C3 La2 N6 (space group C2/m, No. 12); DD-RSH-CAM with spin-orbit coupling; computed band gap: 4.8 eV
Ge1 Li1 Zr1(110) (space group P4/nmm, No. 129); r2SCAN; E_surf: 1.1 J m⁻²
K2 O7 Se2 (space group C2/c, No. 15); r2SCAN+rVV10; STH level depth: 2.49 eV; STH binding energy: 0.952 eV
N3 Sr1 W1 (space group P1, No. 1); HSE06; formation energy from the elements: -0.6 eV/atom
pyrochlore erbium stannate; r2SCAN; density: 8.25 g/cc; energy above the lowest-energy combination of other phases: -47 meV per atom
Al3 La2 Si1(111) (space group Pmm2, No. 25); BEEF-vdW, on RPBE's structures; BEEF-vdW hydrogen adsorption energy E_ads: -0.57 eV; BEEF-vdW sulfur adsorption energy E_ads: -2.77 eV; BEEF-vdW adsorption energy difference (H minus S): 2.19 eV
Ti4Fe4Si7 (space group I4/mmm); r2SCAN; formation energy from the elements: -0.6 eV/atom
Sc2Ni2Si (space group Immm); r2SCAN; magnetization M: 0.0 μB per atom
F36 Mo3 O4 Sb4 Ti1 (space group P1, No. 1); r2SCAN+rVV10; cell volume per atom: 14 Å^3/atom
Y4TiN5 (space group I4/mmm), (110) surface; r2SCAN; electron work function: 1.9 eV
Ge7 O32 Os1 Zr8 (space group C2, No. 5); PBE0; formation energy from the elements: -2.6 eV/atom
Mn7As10O18Br8 (space group P-1), scheme: MBD-FI, parts: layers; HSE06+TS (on r2SCAN+U+rVV10's structures); HSE06 exfoliation energy E_exf with TS dispersion correction: 14.4 meV/Å²